Calculated properties

| Compound | Space group | Theory | Heat of formation [eV/atom] |
|---|---|---|---|
| BeCdPb2P4 | I-4 | r²SCAN | -0.03 |